Relaxed structures from a DFT study of one Hf atom on free-standing monolayer 1H-MoSe2 with O in place of one Se of the upper face

They can include metastable forms and reference structures, such as a clean host or a free molecule. Learned potentials proposed many of the starting structures, and made any amorphous part.

A slab (HfMo27OSe53), relaxed in r2SCAN+rVV10:
82
Lattice="14.8664 8.5831 0 -14.8664 8.5831 0 0 0 17" pbc="T T F"
Se -1.761 14.249 6.529
Se 1.771 14.249 6.528
Se -1.656 2.865 6.594
Se 1.665 2.864 6.595
Se -9.903 5.733 6.639
Se -6.624 5.716 6.622
Se -3.322 5.726 6.588
Se 0.005 5.74 6.565
Se 3.331 5.725 6.588
Se 6.633 5.715 6.623
Se 9.912 5.733 6.64
Se -8.3 8.59 6.647
Se -4.997 8.575 6.6
Se -1.665 8.582 6.565
Se 1.675 8.582 6.566
Se 5.005 8.574 6.6
Se 8.308 8.589 6.646
Se -9.908 11.426 6.634
Se -6.62 11.44 6.622
Se -3.341 11.418 6.582
Se 0.005 11.424 6.559
Se 3.349 11.417 6.582
Se 6.629 11.44 6.622
Se 9.916 11.426 6.633
Se -11.613 8.6 6.673
Se 11.622 8.6 6.673
Se 0.004 17.04 6.715
Mo 0.006 14.898 8.15
Mo 0.005 3.851 8.236
Mo -1.653 6.685 8.227
Mo 1.662 6.685 8.227
Mo -3.322 9.513 8.238
Mo 0.005 9.522 8.217
Mo 3.331 9.512 8.239
Mo -1.671 12.361 8.215
Mo 1.68 12.361 8.215
Mo -1.594 1.04 8.299
Mo 1.602 1.038 8.299
Mo -6.599 3.812 8.286
Mo -3.3 3.838 8.263
Mo 3.308 3.837 8.264
Mo -8.26 6.677 8.296
Mo -4.966 6.676 8.261
Mo 4.974 6.676 8.262
Mo 8.269 6.677 8.296
Mo -9.948 9.54 8.317
Mo -6.626 9.536 8.283
Mo 6.634 9.536 8.283
Mo 9.956 9.54 8.316
Mo -8.259 12.395 8.287
Mo -4.961 12.388 8.274
Mo 4.97 12.388 8.273
Mo -3.295 15.25 8.303
Mo 3.304 15.25 8.302
O 0.003 0.653 9.641
Se -4.932 2.88 9.946
Se 4.941 2.88 9.946
Se -1.645 2.952 9.929
Se 1.653 2.951 9.929
Se -6.596 5.723 9.94
Se -3.296 5.75 9.907
Se 3.304 5.749 9.908
Se 6.605 5.723 9.941
Se 0.004 5.755 9.888
Se -4.959 8.577 9.92
Se -1.646 8.582 9.883
Se 1.655 8.582 9.883
Se 4.969 8.576 9.921
Se -6.607 11.44 9.942
Se -3.301 11.404 9.899
Se 0.004 11.412 9.874
Se 3.31 11.403 9.898
Se 6.616 11.44 9.942
Se -4.962 14.291 9.946
Se 4.971 14.29 9.946
Se -11.671 8.588 9.981
Se -8.275 8.586 9.956
Se 8.284 8.587 9.956
Se 11.679 8.59 9.98
Se -1.724 14.217 10.008
Se 1.734 14.216 10.007
Hf 0.006 16.133 10.472

A slab (HfMo27OSe53, net moment 2 μB), relaxed in r2SCAN+rVV10:
82
Lattice="14.8664 8.5831 0 -14.8664 8.5831 0 0 0 17" pbc="T T F"
Se 1.625 2.893 6.523
Se -9.878 5.702 6.519
Se -6.581 5.714 6.529
Se 3.305 5.705 6.548
Se 6.616 5.713 6.545
Se -11.495 8.546 6.487
Se -8.23 8.586 6.525
Se -4.93 8.585 6.534
Se -1.64 8.579 6.545
Se 1.657 8.566 6.537
Se 4.965 8.559 6.534
Se -9.908 11.439 6.539
Se -6.591 11.446 6.537
Se -3.288 11.449 6.548
Se 0.005 11.442 6.539
Se 3.315 11.416 6.525
Se 6.626 11.424 6.529
Se -1.694 14.31 6.523
Se 1.717 14.264 6.487
Se -0.027 0.014 6.625
Se -4.935 2.848 6.553
Se -3.282 5.71 6.551
Se -0.001 5.705 6.559
Se 9.924 5.729 6.559
Se 8.279 8.569 6.55
Se -1.643 2.777 6.667
Se 11.639 8.615 6.666
Mo -13.119 9.527 8.111
Mo 0.055 15.179 8.111
Mo -6.599 3.809 8.194
Mo -3.32 3.831 8.233
Mo 0.005 3.824 8.243
Mo 3.299 3.793 8.201
Mo -11.527 6.654 8.168
Mo -8.236 6.67 8.179
Mo -4.941 6.68 8.194
Mo -1.64 6.679 8.212
Mo 1.657 6.668 8.205
Mo 4.959 6.658 8.202
Mo 8.261 6.662 8.212
Mo -9.883 9.529 8.184
Mo -6.584 9.535 8.19
Mo -3.288 9.541 8.202
Mo 0.013 9.533 8.197
Mo 3.316 9.516 8.19
Mo 6.61 9.521 8.194
Mo 9.888 9.541 8.233
Mo -8.25 12.387 8.197
Mo -4.947 12.395 8.205
Mo -1.636 12.41 8.201
Mo 1.671 12.376 8.184
Mo 4.971 12.379 8.179
Mo -3.311 15.247 8.242
Mo -1.599 0.921 8.441
Se -9.881 5.704 9.828
Se -6.597 5.722 9.846
Se -8.228 8.576 9.84
Se -9.9 11.435 9.849
Se 0.013 11.437 9.849
Se 3.324 11.42 9.84
Se 6.612 11.433 9.846
Se 1.637 2.784 9.857
Se -4.974 2.87 9.883
Se -1.678 2.962 9.912
Se 0.012 5.74 9.883
Se 3.305 5.699 9.86
Se 6.606 5.704 9.862
Se -3.305 5.75 9.873
Se -11.498 8.551 9.877
Se -4.94 8.586 9.854
Se -1.638 8.591 9.862
Se 1.665 8.578 9.856
Se 4.96 8.566 9.854
Se 8.233 8.568 9.872
Se 11.46 8.553 9.911
Se -6.598 11.434 9.856
Se -3.284 11.453 9.861
Se -4.966 14.284 9.882
Se 1.711 14.264 9.876
Se -1.595 14.355 9.857
Hf -14.185 8.189 10.236
O 13.988 9.087 10.513

A slab (HfMo27OSe53), relaxed in r2SCAN+rVV10:
82
Lattice="14.8664 8.5831 0 -14.8664 8.5831 0 0 0 17" pbc="T T F"
Se 1.633 3.005 6.528
Se -11.467 8.53 6.528
Se -4.951 2.886 6.635
Se 4.961 2.888 6.561
Se -6.606 5.727 6.623
Se -3.297 5.697 6.647
Se -0.022 5.737 6.64
Se 9.884 5.73 6.566
Se 3.295 5.788 6.584
Se 6.588 5.756 6.567
Se -8.226 8.578 6.583
Se -4.936 8.565 6.6
Se -1.646 8.585 6.623
Se 1.636 8.617 6.623
Se 4.929 8.644 6.601
Se 8.233 8.618 6.589
Se 11.544 8.606 6.595
Se -6.608 11.446 6.567
Se -3.307 11.44 6.589
Se 0.004 11.471 6.635
Se 3.264 11.497 6.647
Se 6.591 11.483 6.623
Se -1.662 14.312 6.595
Se 4.937 14.314 6.64
Se 0.098 0.08 6.715
Se -1.65 2.822 6.674
Se 1.599 14.362 6.674
Mo 1.955 1.151 8.15
Mo 6.609 3.84 8.218
Mo 3.312 3.871 8.217
Mo 4.953 6.726 8.24
Mo 8.237 6.694 8.228
Mo 11.521 6.675 8.237
Mo -6.585 9.546 8.24
Mo -9.878 9.552 8.216
Mo -4.971 12.405 8.228
Mo -6.614 3.83 8.287
Mo -3.296 3.795 8.317
Mo -0.001 3.832 8.303
Mo -11.569 6.702 8.302
Mo -8.256 6.689 8.274
Mo -4.954 6.674 8.284
Mo -1.662 6.687 8.297
Mo 1.644 6.707 8.274
Mo -3.308 9.541 8.262
Mo 9.879 9.543 8.264
Mo 13.156 9.463 8.299
Mo -0.01 9.559 8.288
Mo 3.282 9.574 8.284
Mo 6.588 9.567 8.262
Mo -1.683 12.402 8.264
Mo 1.617 12.449 8.317
Mo 4.94 12.419 8.297
Mo -0.113 15.28 8.3
O 14.29 8.274 9.642
Se 4.972 2.894 9.875
Se -9.904 5.737 9.946
Se -6.613 5.738 9.942
Se 6.598 5.739 9.884
Se 9.871 5.723 9.889
Se -0.004 5.756 9.946
Se 3.326 5.762 9.9
Se -8.233 8.618 9.9
Se -4.956 8.596 9.922
Se -1.667 8.605 9.941
Se 1.642 8.606 9.943
Se 4.946 8.611 9.922
Se 8.226 8.584 9.908
Se 11.474 8.552 9.93
Se 9.893 11.436 9.946
Se -6.618 11.463 9.884
Se -3.34 11.451 9.909
Se -0.037 11.468 9.947
Se 6.598 11.455 9.941
Se -1.743 14.279 9.93
Se -1.612 2.778 9.981
Se 1.679 2.988 10.008
Se -3.307 5.72 9.957
Se -11.457 8.578 10.008
Se 3.279 11.478 9.957
Se 1.579 14.418 9.981
Hf 0.884 0.532 10.472

A slab (HfMo27OSe53), relaxed in r2SCAN+rVV10:
82
Lattice="14.8664 8.5831 0 -14.8664 8.5831 0 0 0 17" pbc="T T F"
Hf 0 15.577 6.19
Se -0.002 0.786 6.461
Se -11.526 8.604 7.294
Se 11.523 8.605 7.294
Se -1.797 14.162 7.274
Se 1.796 14.16 7.275
Se -4.988 2.883 7.426
Se 4.985 2.883 7.426
Se -1.738 2.968 7.357
Se 1.735 2.968 7.357
Se -9.844 5.686 7.403
Se 9.842 5.686 7.403
Se -0.001 5.766 7.431
Se -8.237 8.578 7.44
Se 8.235 8.578 7.44
Se -0.001 11.377 7.447
Se -6.59 5.717 7.469
Se -3.318 5.744 7.47
Se 3.315 5.743 7.47
Se 6.588 5.717 7.469
Se -4.959 8.566 7.491
Se -1.661 8.567 7.495
Se 1.659 8.567 7.495
Se 4.957 8.566 7.491
Se -6.608 11.425 7.465
Se -3.321 11.381 7.473
Se 3.319 11.381 7.473
Se 6.606 11.425 7.465
Mo -1.566 0.91 8.815
Mo 1.563 0.909 8.814
Mo 0 15.157 8.868
Mo -0.001 3.808 9.009
Mo -11.544 6.687 8.974
Mo 11.542 6.687 8.974
Mo -9.935 9.541 9.043
Mo 9.932 9.541 9.043
Mo -3.332 3.809 9.091
Mo 3.329 3.809 9.091
Mo -8.261 6.671 9.098
Mo -4.959 6.665 9.148
Mo -1.65 6.653 9.135
Mo 1.648 6.653 9.135
Mo 4.957 6.664 9.147
Mo 8.259 6.671 9.098
Mo -6.617 9.528 9.132
Mo -0.001 9.517 9.144
Mo 6.614 9.528 9.132
Mo -8.255 12.388 9.119
Mo -4.955 12.394 9.107
Mo -1.641 12.355 9.099
Mo 1.639 12.354 9.099
Mo 4.953 12.393 9.108
Mo 8.252 12.388 9.12
Mo -3.316 9.513 9.155
Mo 3.313 9.513 9.155
O -0.002 17.083 9.616
Se -1.604 2.711 10.612
Se 1.601 2.71 10.612
Se -11.725 8.592 10.59
Se 11.722 8.592 10.59
Se -1.636 14.378 10.645
Se 1.634 14.377 10.646
Se -9.965 5.757 10.717
Se 9.963 5.757 10.717
Se -8.321 8.583 10.75
Se 8.319 8.582 10.75
Se -0.001 5.639 10.758
Se -6.632 5.712 10.784
Se -3.297 5.677 10.792
Se 3.295 5.677 10.792
Se 6.629 5.711 10.783
Se -4.977 8.571 10.809
Se -1.652 8.556 10.805
Se 1.65 8.555 10.805
Se 4.975 8.57 10.81
Se -9.923 11.405 10.751
Se -6.6 11.446 10.781
Se -0.001 11.449 10.78
Se 6.598 11.446 10.781
Se 9.921 11.405 10.752
Se -3.298 11.457 10.781
Se 3.296 11.457 10.782

A slab (HfMo27OSe53, net moment 2 μB), relaxed in r2SCAN+rVV10:
82
Lattice="14.8664 8.5831 0 -14.8664 8.5831 0 0 0 17" pbc="T T F"
Se 0.525 0.302 5.526
Hf 14.219 8.212 7.464
Se -1.618 2.794 8.11
Se 1.583 2.763 8.123
Se 4.91 2.835 8.135
Se -6.633 5.717 8.135
Se -3.313 5.688 8.136
Se -0.014 5.691 8.135
Se 3.269 5.677 8.139
Se 6.584 5.708 8.134
Se 9.903 5.718 8.122
Se -11.683 8.574 8.124
Se -8.317 8.577 8.139
Se -4.982 8.571 8.136
Se -1.67 8.564 8.134
Se 1.635 8.565 8.135
Se 4.931 8.567 8.136
Se 8.253 8.583 8.132
Se 11.608 8.599 8.101
Se -6.632 11.432 8.134
Se -3.308 11.44 8.132
Se -0.005 11.431 8.126
Se 6.582 11.439 8.134
Se 9.897 11.447 8.126
Se 3.269 11.453 8.136
Se -1.616 14.338 8.1
Se 4.921 14.309 8.135
Se 1.61 14.367 8.11
Mo 1.42 0.822 9.73
Mo -1.506 0.934 9.814
Mo -3.3 3.768 9.789
Mo -0.026 3.767 9.788
Mo 3.251 3.757 9.795
Mo 6.577 3.798 9.79
Mo -8.292 6.669 9.792
Mo -4.972 6.657 9.789
Mo -1.666 6.652 9.791
Mo 1.629 6.652 9.792
Mo 4.927 6.652 9.791
Mo 8.255 6.67 9.782
Mo 11.572 6.681 9.77
Mo -9.988 9.521 9.796
Mo -6.643 9.525 9.79
Mo -3.32 9.53 9.786
Mo -0.017 9.529 9.788
Mo 3.279 9.533 9.789
Mo 6.593 9.527 9.787
Mo 9.928 9.546 9.778
Mo -4.963 12.398 9.782
Mo -1.636 12.409 9.777
Mo 1.612 12.424 9.789
Mo 4.927 12.398 9.791
Mo 8.244 12.388 9.788
Mo 3.248 15.26 9.788
Mo 0.055 15.395 9.814
O 14.836 8.566 10.872
Se 1.583 2.735 11.431
Se 4.913 2.837 11.448
Se -6.63 5.713 11.446
Se -3.317 5.689 11.442
Se -0.015 5.688 11.446
Se 3.271 5.679 11.447
Se 6.593 5.712 11.441
Se 9.921 5.728 11.43
Se -11.708 8.587 11.43
Se -8.314 8.578 11.447
Se -4.978 8.573 11.442
Se -1.671 8.569 11.444
Se 1.633 8.569 11.447
Se 4.935 8.569 11.442
Se 8.271 8.584 11.434
Se 11.62 8.565 11.437
Se -6.624 11.438 11.441
Se -0.023 11.449 11.443
Se 3.268 11.45 11.442
Se 6.585 11.436 11.444
Se 9.904 11.423 11.443
Se -3.298 11.455 11.433
Se 4.918 14.31 11.446
Se -1.639 14.364 11.437
Se -1.639 2.813 11.474
Se 1.616 14.34 11.474

A slab (HfMo27OSe53, net moment 2 μB), relaxed in r2SCAN+rVV10:
82
Lattice="14.8664 8.5831 0 -14.8664 8.5831 0 0 0 17" pbc="T T F"
Se -0.006 16.556 5.526
Hf 0 0.742 7.464
Se -1.643 2.81 8.1
Se 1.641 2.81 8.101
Se -4.965 2.869 8.127
Se 4.963 2.869 8.126
Se -9.931 5.747 8.136
Se -6.616 5.744 8.135
Se -3.307 5.725 8.133
Se -0.001 5.728 8.122
Se 3.304 5.725 8.133
Se 6.614 5.744 8.135
Se 9.929 5.747 8.136
Se -11.637 8.585 8.11
Se -8.284 8.606 8.137
Se -4.954 8.61 8.137
Se -1.651 8.608 8.134
Se 1.649 8.608 8.134
Se 4.952 8.61 8.137
Se 8.282 8.606 8.137
Se 11.634 8.586 8.111
Se -6.601 11.466 8.136
Se -3.282 11.495 8.139
Se -0.001 11.494 8.135
Se 3.28 11.495 8.139
Se 6.598 11.466 8.136
Se -1.602 14.412 8.124
Se 1.601 14.412 8.124
Mo 0 15.523 9.73
Mo -6.607 3.831 9.789
Mo -3.303 3.793 9.778
Mo -0.001 3.801 9.77
Mo 3.301 3.793 9.778
Mo 6.605 3.831 9.789
Mo -11.591 6.72 9.789
Mo -8.274 6.698 9.792
Mo -4.954 6.691 9.787
Mo -1.649 6.68 9.782
Mo 1.647 6.68 9.782
Mo 4.952 6.691 9.787
Mo 8.271 6.698 9.792
Mo 11.589 6.72 9.789
Mo -13.305 9.416 9.814
Mo 13.303 9.418 9.814
Mo -9.954 9.555 9.79
Mo -6.617 9.558 9.79
Mo -3.297 9.571 9.791
Mo -0.001 9.569 9.79
Mo 3.295 9.571 9.791
Mo 6.614 9.558 9.791
Mo 9.951 9.555 9.79
Mo -4.947 12.427 9.793
Mo 4.945 12.427 9.793
Mo -1.629 12.47 9.796
Mo 1.627 12.47 9.796
O -0.001 0.032 10.873
Se -1.609 2.818 11.437
Se 1.606 2.817 11.437
Se -4.941 2.876 11.444
Se 4.939 2.875 11.444
Se -6.611 5.743 11.445
Se -3.298 5.709 11.434
Se -0.001 5.708 11.431
Se 3.296 5.709 11.434
Se 6.609 5.743 11.445
Se -9.933 5.75 11.447
Se 9.931 5.75 11.447
Se -8.282 8.609 11.443
Se -4.954 8.605 11.443
Se -1.65 8.599 11.441
Se 1.648 8.599 11.441
Se 4.951 8.605 11.443
Se 8.279 8.608 11.443
Se -6.605 11.466 11.447
Se -3.283 11.492 11.447
Se -0.001 11.491 11.449
Se 3.28 11.492 11.448
Se 6.603 11.465 11.448
Se -1.578 14.427 11.431
Se 1.576 14.426 11.431
Se -11.611 8.595 11.474
Se 11.609 8.594 11.474

A slab (HfMo27OSe53, net moment 2 μB), relaxed in r2SCAN+rVV10:
82
Lattice="14.8664 8.5831 0 -14.8664 8.5831 0 0 0 17" pbc="T T F"
Se 0.239 16.992 6.622
Se 1.897 14.128 6.748
Se -11.435 8.529 6.845
Se 8.082 8.46 6.843
Se 1.623 2.801 6.889
Se -1.719 3.033 6.925
Se -9.767 5.653 6.878
Se -6.526 5.719 6.934
Se 3.256 5.67 6.936
Se 6.534 5.653 6.93
Se 9.804 5.661 6.875
Se -3.286 5.992 6.851
Se 4.908 8.514 6.931
Se 11.441 8.516 6.942
Se -8.199 8.561 6.9
Se 1.641 8.574 6.929
Se -4.932 8.676 6.945
Se -1.621 8.699 6.939
Se -9.933 11.406 6.91
Se -6.632 11.433 6.924
Se 3.386 11.359 6.903
Se 6.67 11.394 6.929
Se -3.28 11.518 6.947
Se 0.031 11.479 6.922
Se -4.881 2.843 7.015
Se -0.022 5.75 6.964
Se -1.586 14.375 6.955
Mo 0.415 15.115 8.434
Mo -13.128 9.41 8.463
Mo 1.768 12.363 8.547
Mo 3.428 15.171 8.497
Mo -3.097 1.826 8.629
Mo 3.26 3.736 8.571
Mo -6.589 3.82 8.6
Mo 0.021 3.795 8.587
Mo -3.234 4.302 8.619
Mo 4.904 6.61 8.595
Mo 8.173 6.608 8.597
Mo -8.182 6.661 8.568
Mo 1.638 6.676 8.598
Mo -4.924 6.774 8.607
Mo -1.66 6.817 8.61
Mo 9.544 9.304 8.612
Mo -9.863 9.486 8.55
Mo 3.3 9.491 8.588
Mo 6.555 9.47 8.593
Mo -6.612 9.555 8.59
Mo -3.275 9.627 8.608
Mo 0.037 9.593 8.596
Mo -8.301 12.346 8.585
Mo 5.023 12.342 8.564
Mo -5.004 12.403 8.593
Mo -1.596 12.476 8.58
Mo -3.501 15.129 8.585
Hf 13.567 8.47 8.68
O 0.455 16.894 9.605
Se -1.501 14.488 10.136
Se 1.611 2.688 10.196
Se -4.899 2.855 10.218
Se 3.254 5.642 10.244
Se -9.829 5.683 10.205
Se -0.008 5.735 10.235
Se -11.517 8.503 10.166
Se -8.241 8.558 10.239
Se -9.95 11.375 10.228
Se 3.366 11.401 10.232
Se 6.637 11.41 10.243
Se -3.268 11.544 10.246
Se 0.059 11.518 10.23
Se 1.849 14.237 10.236
Se -1.68 3.019 10.303
Se 6.531 5.64 10.257
Se -6.564 5.731 10.251
Se 4.899 8.52 10.256
Se 11.365 8.491 10.303
Se 1.648 8.582 10.26
Se -4.948 8.684 10.261
Se -1.611 8.71 10.274
Se -6.642 11.432 10.256
Se -5.052 14.243 10.309
Se -3.288 6 10.378
Se 8.056 8.457 10.356

A slab (HfMo27OSe53), relaxed in r2SCAN+rVV10:
82
Lattice="14.8664 8.5831 0 -14.8664 8.5831 0 0 0 17" pbc="T T F"
Se -14.776 8.624 5.295
Hf 13.911 8.031 7.312
Se -1.596 2.836 8.326
Se 11.539 8.599 8.278
Se -1.652 14.277 8.278
Se 1.657 14.368 8.326
Se 1.641 2.813 8.364
Se -4.962 2.885 8.363
Se 4.944 2.855 8.393
Se -9.916 5.741 8.384
Se -6.612 5.73 8.388
Se -3.293 5.701 8.384
Se 0.013 5.709 8.384
Se 3.297 5.702 8.394
Se 6.592 5.719 8.387
Se 9.894 5.713 8.353
Se -11.61 8.6 8.364
Se -8.28 8.588 8.394
Se -4.963 8.569 8.392
Se -1.651 8.568 8.384
Se 1.655 8.576 8.388
Se 4.939 8.585 8.392
Se 8.232 8.589 8.368
Se -6.618 11.434 8.387
Se -3.313 11.419 8.368
Se 0.017 11.428 8.362
Se 3.29 11.466 8.384
Se 6.594 11.454 8.384
O 0.078 0.046 8.897
Mo -1.559 0.906 9.97
Mo 1.568 0.905 10.009
Mo -6.607 3.816 10.035
Mo -3.275 3.766 10.018
Mo 0.011 3.784 10.029
Mo 3.285 3.786 10.046
Mo 6.603 3.813 10.047
Mo -11.584 6.703 10.028
Mo -8.267 6.68 10.048
Mo -4.948 6.658 10.046
Mo -1.642 6.658 10.04
Mo 1.651 6.668 10.048
Mo 4.946 6.673 10.049
Mo 8.264 6.681 10.024
Mo 11.577 6.685 9.975
Mo -9.946 9.536 10.046
Mo -6.615 9.532 10.05
Mo -3.302 9.53 10.038
Mo 0 9.538 10.035
Mo 6.601 9.543 10.038
Mo 3.291 9.553 10.045
Mo 9.918 9.551 9.995
Mo -4.949 12.401 10.024
Mo -1.637 12.398 9.995
Mo 1.623 12.448 10.017
Mo 4.944 12.416 10.04
Mo 0.002 15.365 9.969
Se 11.651 8.588 11.624
Se -1.604 14.38 11.624
Se -1.596 2.754 11.67
Se 1.614 2.772 11.696
Se 4.943 2.855 11.705
Se -9.934 5.741 11.695
Se -6.608 5.717 11.702
Se -3.286 5.674 11.687
Se 0.004 5.694 11.695
Se 3.294 5.7 11.705
Se 6.615 5.729 11.697
Se 9.944 5.742 11.66
Se -11.66 8.596 11.696
Se -8.284 8.587 11.705
Se -4.952 8.573 11.7
Se -1.649 8.575 11.696
Se 1.646 8.587 11.701
Se 4.948 8.592 11.7
Se 8.286 8.596 11.676
Se -6.598 11.449 11.697
Se 9.928 11.424 11.674
Se -3.28 11.462 11.676
Se -0.009 11.471 11.674
Se 3.27 11.484 11.687
Se 6.601 11.452 11.695
Se 1.586 14.409 11.669

A slab (HfMo27OSe53), relaxed in r2SCAN+rVV10:
82
Lattice="14.8664 8.5831 0 -14.8664 8.5831 0 0 0 17" pbc="T T F"
Se 0.532 0.308 5.523
Hf 14.236 8.221 7.468
Se -1.604 2.804 8.114
Se 1.597 2.772 8.128
Se 4.925 2.845 8.137
Se -4.954 2.873 8.129
Se -9.93 5.735 8.139
Se -6.617 5.726 8.138
Se -3.298 5.698 8.139
Se 0.001 5.701 8.139
Se 3.284 5.686 8.142
Se 6.599 5.717 8.137
Se 9.918 5.727 8.125
Se -11.669 8.582 8.128
Se -8.302 8.586 8.142
Se -4.967 8.58 8.139
Se -1.655 8.574 8.138
Se 1.649 8.574 8.139
Se 4.946 8.577 8.139
Se 8.268 8.592 8.136
Se 11.624 8.609 8.104
Se -6.617 11.441 8.137
Se -3.293 11.449 8.136
Se 0.01 11.441 8.129
Se 6.597 11.449 8.138
Se 3.284 11.463 8.139
Se -1.6 14.347 8.104
Se 1.626 14.377 8.114
Mo 1.435 0.83 9.734
Mo -1.491 0.944 9.817
Mo -6.608 3.814 9.792
Mo -3.286 3.777 9.792
Mo -0.012 3.777 9.792
Mo 3.266 3.766 9.799
Mo 6.592 3.807 9.793
Mo -8.276 6.678 9.796
Mo -4.957 6.666 9.793
Mo -1.651 6.661 9.794
Mo 1.644 6.662 9.796
Mo 4.942 6.661 9.793
Mo 8.27 6.679 9.785
Mo 11.586 6.691 9.773
Mo -9.973 9.53 9.799
Mo -6.628 9.534 9.793
Mo -3.305 9.54 9.79
Mo -0.002 9.539 9.792
Mo 3.294 9.543 9.793
Mo 6.608 9.536 9.79
Mo 9.943 9.555 9.781
Mo -4.949 12.407 9.785
Mo -1.621 12.418 9.781
Mo 1.627 12.434 9.792
Mo 4.942 12.408 9.794
Mo 3.264 15.269 9.792
Mo 0.071 15.405 9.817
O 14.85 8.575 10.876
Se 1.598 2.744 11.434
Se -6.615 5.723 11.45
Se -3.302 5.699 11.446
Se 3.286 5.688 11.45
Se 6.608 5.721 11.444
Se 9.936 5.738 11.433
Se -11.692 8.596 11.434
Se -8.299 8.587 11.45
Se -4.963 8.583 11.445
Se -1.656 8.578 11.447
Se 4.95 8.578 11.445
Se 8.286 8.593 11.437
Se 11.634 8.575 11.44
Se -6.609 11.447 11.444
Se 6.6 11.445 11.447
Se 9.919 11.432 11.447
Se -3.283 11.464 11.436
Se -0.008 11.459 11.447
Se 3.283 11.459 11.446
Se -1.625 14.373 11.44
Se -1.625 2.823 11.477
Se 4.928 2.846 11.451
Se -9.933 5.736 11.45
Se 0 5.698 11.45
Se 1.648 8.579 11.45
Se 1.631 14.349 11.477

A slab (HfMo27OSe53, net moment 2 μB), relaxed in r2SCAN+rVV10:
82
Lattice="14.8664 8.5831 0 -14.8664 8.5831 0 0 0 17" pbc="T T F"
Se -14.45 8.44 6.182
Se 11.178 8.521 6.417
Se 1.854 14.16 6.495
Se 9.741 5.665 6.623
Se -11.376 8.566 6.594
Se -1.661 14.437 6.589
Se -9.79 5.675 6.667
Se -8.216 8.594 6.725
Se -4.947 8.612 6.731
Se -0.001 11.446 6.65
Se 3.361 11.381 6.697
Se -6.667 11.452 6.735
Se -3.327 11.482 6.676
Se -4.9 2.939 6.834
Se 4.886 2.895 6.782
Se -6.561 5.727 6.759
Se -0.056 5.721 6.835
Se 3.245 5.686 6.828
Se 6.522 5.719 6.772
Se 4.933 8.546 6.773
Se -1.664 8.586 6.758
Se 1.642 8.569 6.756
Se 8.162 8.594 6.76
Se 6.654 11.423 6.763
Se 1.526 2.909 6.876
Se -3.277 5.68 6.886
Se -1.646 2.554 7.356
Mo 13.285 8.45 7.653
Mo 0.296 15.212 8.081
Mo 11.346 6.656 8.228
Mo -13.068 9.352 8.213
Mo -11.481 6.629 8.259
Mo 1.688 12.395 8.292
Mo -1.64 12.473 8.273
Mo 6.566 3.815 8.424
Mo -8.23 6.682 8.381
Mo -4.967 6.749 8.43
Mo 8.212 6.657 8.395
Mo -9.888 9.524 8.379
Mo 3.299 9.534 8.405
Mo 6.567 9.523 8.437
Mo -6.603 9.561 8.393
Mo -3.309 9.607 8.377
Mo -0.007 9.591 8.373
Mo 9.821 9.592 8.385
Mo -4.987 12.425 8.355
Mo 4.979 12.388 8.366
Mo -6.605 3.839 8.45
Mo 3.243 3.781 8.484
Mo -1.65 6.748 8.498
Mo 1.621 6.712 8.468
Mo 4.907 6.665 8.461
Mo -3.36 3.863 8.654
Mo -0.052 4.016 8.673
O 0.154 16.976 9.126
Hf -0.851 1.512 9.659
Se 11.705 8.635 9.792
Se -1.563 14.481 9.771
Se 1.701 14.323 9.929
Se -9.9 5.718 10
Se 9.896 5.727 10.04
Se -11.544 8.486 9.984
Se -8.248 8.588 10.046
Se -6.606 11.465 10.048
Se -0.013 11.55 9.963
Se 3.292 11.474 10.013
Se -3.262 11.559 9.983
Se 1.575 2.624 10.135
Se 3.261 5.707 10.127
Se 6.584 5.715 10.09
Se -6.619 5.769 10.082
Se 4.917 8.587 10.102
Se 8.24 8.567 10.069
Se -4.949 8.677 10.064
Se -1.663 8.719 10.073
Se 1.63 8.67 10.073
Se -9.93 11.406 10.085
Se 6.575 11.454 10.074
Se -3.384 5.905 10.154
Se 0.016 5.936 10.237
Se 9.817 11.42 10.163
Se -1.811 3.478 10.818

A slab (HfMo27OSe53), relaxed in r2SCAN+rVV10:
82
Lattice="14.8664 8.5831 0 -14.8664 8.5831 0 0 0 17" pbc="T T F"
Se 0.551 16.844 6.212
Se -1.803 3.324 6.499
Se 1.637 2.886 6.746
Se -11.247 8.508 6.718
Se 1.764 14.159 6.832
Se -9.793 5.659 6.912
Se 3.278 5.779 6.909
Se -0.015 5.915 6.857
Se -8.128 8.571 6.942
Se -9.86 11.463 6.882
Se -6.551 5.718 7.006
Se 6.587 5.747 7.001
Se -3.36 5.846 6.99
Se -4.911 8.638 7.029
Se 4.923 8.599 6.988
Se -1.673 8.677 7.022
Se 1.618 8.663 6.99
Se 3.315 11.43 6.983
Se 6.623 11.425 7.012
Se 9.861 11.378 7.038
Se -6.585 11.456 7.009
Se -0.054 11.507 7.022
Se 9.844 5.737 7.063
Se 8.242 8.575 7.085
Se -3.292 11.519 7.072
Se -1.759 14.421 7.083
Se 11.672 8.645 7.509
Hf -0.809 1.283 7.551
Mo -12.949 9.411 8.248
Mo -0.037 3.972 8.405
Mo 0.228 15.349 8.403
Mo 3.281 3.805 8.479
Mo -11.474 6.661 8.481
Mo -9.834 9.523 8.529
Mo 6.577 3.812 8.619
Mo -3.348 3.869 8.563
Mo -8.22 6.678 8.617
Mo -1.648 6.728 8.629
Mo 1.618 6.712 8.595
Mo 4.895 6.678 8.625
Mo 1.665 12.417 8.627
Mo 4.967 12.399 8.635
Mo -6.607 3.825 8.681
Mo -4.95 6.731 8.689
Mo 8.182 6.651 8.735
Mo -6.582 9.547 8.666
Mo 6.54 9.527 8.682
Mo -3.297 9.598 8.715
Mo -0.015 9.599 8.68
Mo 3.279 9.553 8.656
Mo -4.997 12.409 8.717
Mo -1.643 12.508 8.7
Mo 9.756 9.56 8.841
Mo 11.316 6.596 8.879
O -14.568 8.63 9.22
Mo 13.173 8.475 9.578
Se -1.6 2.543 9.898
Se 1.588 2.736 9.975
Se -11.541 8.58 10.13
Se 4.875 2.841 10.193
Se 3.231 5.649 10.217
Se -0.011 5.682 10.243
Se -9.909 5.751 10.243
Se 1.711 14.418 10.182
Se -6.614 5.749 10.324
Se -3.27 5.715 10.289
Se 6.481 5.682 10.319
Se -8.268 8.588 10.272
Se -1.64 8.604 10.339
Se 1.63 8.584 10.304
Se 4.876 8.56 10.32
Se -6.681 11.429 10.328
Se 0.014 11.529 10.333
Se 3.298 11.476 10.303
Se 6.581 11.461 10.324
Se -1.51 14.592 10.328
Se -4.937 2.945 10.358
Se -4.949 8.622 10.362
Se 8.063 8.567 10.409
Se -3.282 11.521 10.367
Se 9.713 5.608 10.48
Se 11.046 8.421 10.788
